DFT results

fcc Ti (001) surface, 10.3 Å thick; r2SCAN meta-GGA; electronic density of states near the Fermi level (within about 0.2 eV) 1.865 states/eV per atom